Calculated properties

Task: estimate the DFT (r2SCAN) result for an interstitial F atom in Nb4N3 (I4/mmm) (another low site, F next to 6 Nb and 5 N, 1.90 Å from the nearest ideal Nb site) (remark: rough, from a coarse k-mesh).
Answer: defect relaxation volume 6.9 Å³

Q: What does r2SCAN-D4/SMD//B3LYP-D4 with no outer waters give for the aqueous conversion of [Cu(C2H2N3)(C2H3N3)(H2O)3]⁺ (square pyramidal, doublet, ligand bound by 2 ring N, protonated at ring N) to [Cu(C2H3N3)2(OH)(H2O)]⁺ (square planar, doublet, ligand bound by 2 ring N, protonated at ring N ×2) (balanced by liquid water; ligand, in any protonation state: 1,2,4-triazole) (remark: not checked against measurements)?
A: The standard Gibbs energy change (ΔG°, 25 °C) is 19.0 kJ/mol.

Task: estimate the HISS result for N replacing O in MgO (net spin 2 μB at charge +1 and 1 μB at charge 0) (remark: such values missed their lab check).
Answer: Franck–Condon shift d_FC in charge state +1, from the geometry of charge state 0 1.29 eV, Huang-Rhys parameter for charge state +1, from the relaxed geometry of charge state 0 19, 1D effective phonon energy ħΩ, charge +1, +1/0 CCD 59 meV, Franck–Condon shift d_FC in charge state 0, from the geometry of charge state +1 1.39 eV, Huang-Rhys parameter for charge state 0, from the relaxed geometry of charge state +1 20 and 1D effective phonon energy ħΩ, charge 0, +1/0 CCD 62 meV

Q: What does DFT-PBEsol give for the band of the bend of CH bonded to two C and two Ta (mixed with the bend of CH bonded to two C and Ta; C-C stretch of CH bonded to two C and Ta; the 4th highest in wavenumber of 9 such; 2 modes per cell) at the reacting site after the step RuCp2 → Ru(C5H5)* + C5H5* on pristine Ta(110) slab (1.2 nm² cell) (remark: not checked against measurements; the product may have lower forms)?
A: The absolute IR intensity A per cell (E-field perpendicular to the surface) is 0.8 km/mol.

Q: What does DFT (r2SCAN) give for near-interfacial V_O in model 2 of an amorphous HfO2/SiO2 bilayer, both layers amorphous (1.0 Å into the amorphous HfO2 from interface 1, total charge 0, reaction: the O vacancy + H2 → 2 H on its cations) (remark: one path at one site in one model; the H2 is bound to the site; the start is hardly a minimum; not checked against measurements)?
A: The E_IS − E(site⁰) − E(H2, gas) is 0.50 eV.

Task: estimate the HISS result for Ge replacing La in hexagonal La2O3 (net spin 1 μB at charge -2 and 0 μB at charge -3) (remark: one charge is never the lowest (negative U); it has rearranged away from the named sites; such barriers missed their lab check, and real ones can be far lower).
Answer: ΔE_b for electron capture, q = -2 (classical, from potential energy curves along the configuration coordinate) 0.00 eV and Marcus barrier height for electron trapping at the defect with charge -2 0.00 eV

Q: What does r2SCAN+rVV10 give for the ligand transfer F* + SiF2Cl2 → Cl* + SiF3Cl, which hands Cl to a top Zn atom (originally bonded to 4 F and 1 O) on fluorinated wurtzite ZnO(10-10), with 11.9 F per nm² (1.34 nm² cell) (remark: the surface is metastable, as it has a lower form)?
A: The interatomic Cl-Zn distance in the activated complex (bond made by the reaction) is 2.35 Å, the interatomic Si-F distance in the activated complex (bond made by the reaction) is 1.73 Å, the silicon-chlorine distance in the transition-state geometry, for the bond that breaks is 2.38 Å, the fluorine-zinc distance in the transition-state geometry, for the bond that breaks is 2.40 Å and the lower bound on the magnitude of the transition-state imaginary frequency is 94 cm⁻¹.

Task: estimate the PBEsol on HSE06 geometries result for the Ti–Al complex (Ti_Hf–Al_Zr) in ZrHfO4 (Pc) (polar orthorhombic phase, Hf and Zr in alternate (001) planes, charge -2, spin 1/2, about C1 symmetry, nucleus: Zr with 7 O at 2.05 to 2.23 Å, 3.4 Å from the atom with the most spin).
Answer: site spin magnetisation (Voronoi-cell integration) 0.012 electrons

Task: estimate the hybrid DFT (HSE06) result for the H interstitial near the interfaces of a ZrO2/SiO2/Si(001) gate stack (0.7 Å into the amorphous SiO2 from interface 1, the upper (001) face of Si against SiO2, bonded to 2 Si at charge +1, bonded to 1 Zr at charge -1) (remark: one site in one model; its depth differs with its charge; this method missed its lab check).
Answer: +1/-1 CTL with respect to the VBM of Si 0.13 eV, depth of the (+1/-1) transition level below the Si conduction band edge 0.99 eV, E(+1/-1) − E_V, with E_V of amorphous SiO2 4.04 eV, depth of the (+1/-1) defect level below the conduction band edge of amorphous SiO2 3.43 eV, E(+1/-1) − E_V, with E_V of amorphous ZrO2 3.22 eV and depth of the (+1/-1) defect level below the conduction band edge of amorphous ZrO2 1.84 eV

Task: estimate the HSE06-D3(BJ)//r2SCAN+rVV10 result for the etch step (*Ge)2(*SiH)Ge• + CCl4(g) → (*Ge)2(*SiH)GeCl + CCl3(g) (the dangling bond taking Cl from CCl4) on H-terminated Si0.5Ge0.5(100)-(2×1) with one H per dimer atom (1.22 nm² cell) (remark: not checked against measurements; one random arrangement of the alloy).
Answer: reactant adsorption energy (negative if bound) -0.38 eV, ΔE_rxn with reactants and products at infinite separation -0.96 eV, energy of the adsorbed products relative to the separated reactants -1.24 eV and energy required to desorb the volatile reaction product 0.28 eV

Q: What does binary-encounter-Bethe (BEB) theory on G0W0 levels//ωB97X-D3(BJ) give for gaseous VO(OiPr)2 (name: diisopropoxooxovanadium) (remark: not checked against measurements)?
A: The σ_max (total electron-impact ionization) is 26.0 Å² and the electron kinetic energy at the ionisation cross-section peak (E_peak) is 82 eV.

Task: estimate the HSE06-D3(BJ)//r2SCAN+rVV10 with a CCSD(T) cluster correction result for the etch step (*O)SiF3 + HF(g) → *OH + SiF4(g) (HF breaking the last Si-O back bond; once the site has reacted with 2 HF) on non-crystalline SiO2 bearing 4.1 fluorine atoms per nm² (at the Si that starts bonded to F at 1.56, F at 1.57, F at 1.57 and O at 1.60 Å, whose 1.60 Å bond breaks, 1.45 nm² cell) (remark: not checked against measurements; one patch of a glass that a learned potential made; one site of one small amorphous model; the surface is metastable, as it has a lower form).
Answer: reactant adsorption energy (negative if bound) -0.34 eV, ΔE_rxn with reactants and products at infinite separation 0.02 eV, energy of the adsorbed products relative to the separated reactants -0.32 eV and energy required to desorb the volatile reaction product 0.34 eV